{"compound": "wurtzite beryllium oxide", "system": "diffusion of Be-site Sc via Be vacancies, -1 charge state", "method": "HSE", "migration barrier within the (0 0 1) plane [eV]": 2.39}
{"compound": "LiTaO3", "system": "B migration by the interstitial mechanism, rhombohedral, charge +3", "method": "RPA+ on HSE06's orbitals", "remark": "this method missed its lab check", "migration energy barrier in the [1 2 1̄] direction [eV]": 1.21}
{"compound": "Y3Al5O12", "system": "N migration by the interstitial mechanism, garnet, charge -1", "method": "HSE", "remark": "this method missed its lab check", "migration energy barrier in the [1 1 1̄] direction [eV]": 1.06}
{"compound": "zinc-blende gallium arsenide", "system": "diffusion of Ga-site Y via Ga vacancies, -3 charge state", "method": "r²SCAN", "three-dimensional migration energy [eV]": 2.34}
{"compound": "diamond-cubic germanium", "system": "As hopping between interstitial positions, neutral, unpaired electrons: 1", "method": "RPA+ on HSE06's orbitals", "remark": "The program warned of gap_may_close and lost_moment", "three-dimensional diffusion barrier [eV]": 0.11}
{"compound": "monoclinic hafnia", "system": "O vacancy hopping, +2 charge state", "method": "HSE", "remark": "not checked against measurements", "migration barrier for the third-shortest hop (2.65 Å) [eV]": 0.87}
{"compound": "BN", "space_group": "P63/mmc", "system": "C migration by the vacancy mechanism, hexagonal, on N's site, paired with a vacancy of N, charge 0", "method": "HSE", "three-dimensional migration energy [eV]": 6.14, "highest transition state energy for dopant hopping [eV]": 5.23}
{"compound": "wurtzite gallium nitride", "system": "Ti hopping between interstitial positions, +3 charge state, unpaired electrons: 1", "method": "r²SCAN", "remark": "this method missed its lab check", "migration energy within the (0 0 1) plane [eV]": 1.90}
{"compound": "3C-silicon carbide", "system": "S hopping between interstitial positions, +2 charge state", "method": "HSE", "remark": "this method missed its lab check", "three-dimensional diffusion barrier [eV]": 2.49}
{"compound": "anatase titanium dioxide", "system": "diffusion of Ti-site Ta via Ti vacancies, -3 charge state", "method": "HSE", "remark": "The r2SCAN search in 96 sites also met a path whose top is at only about 2.3 eV", "energy barrier for migration along [1 0 0] [eV]": 2.96, "highest transition state energy for dopant hopping [eV]": 2.08}
{"compound": "rhombohedral LAO", "system": "La vacancy hopping, -3 charge state", "method": "r²SCAN", "remark": "In 80 sites r2SCAN's value is 5.07 eV, so it may not be converged with the cell's size; not checked against measurements", "single-hop diffusion barrier at the shortest hop distance of 3.79 Å [eV]": 4.74}
{"compound": "zinc-blende boron arsenide", "system": "H hopping between interstitial positions, -1 charge state", "method": "CCSD(T) embedded in RPA+", "remark": "The region's orbitals weren't clearly set apart from the rest in both structures, so the two regions may not be alike; this method missed its lab check", "three-dimensional diffusion barrier [eV]": 1.02}
{"compound": "zinc-blende ZnSe", "system": "Sn hopping between interstitial positions, neutral", "method": "HSE", "remark": "this method missed its lab check", "three-dimensional diffusion barrier [eV]": 0.48}
{"compound": "In2O3", "space_group": "Ia-3", "system": "Co migration by the interstitial mechanism, bixbyite, charge +3", "method": "HSE", "remark": "At the highest saddle the closed shell isn't the lowest electronic state; If the spin changes on the way, to 2 unpaired electrons, the barrier in r2SCAN in the smaller cell could be as low as 1.27 eV; If the spin changes on the way, to 4 unpaired electrons, the barrier in r2SCAN could be as low as 1.04 eV; If the spin changes on the way, to 4 unpaired electrons, the barrier in HSE06 could be as low as 0.83 eV", "three-dimensional migration energy [eV]": 1.81}
{"compound": "zircon-type hafnium silicate", "system": "Mn hopping between interstitial positions, neutral, unpaired electrons: 3", "method": "r²SCAN", "energy barrier for migration along [0 0 1] [eV]": 0.03, "upper-bound migration barrier for 3D percolation [eV]": 2.70}
{"compound": "monoclinic zirconium dioxide", "system": "Ga hopping between interstitial positions, +1 charge state", "method": "HSE", "remark": "this method missed its lab check", "migration energy barrier in the [1 0 1] direction [eV]": 2.57}